Calculated properties

We ran GGA-PBE on PbFCl-type yttrium oxide chloride(100) surface (film 5.9 angstroms in thickness) and found that its electron affinity is 3.24 eV.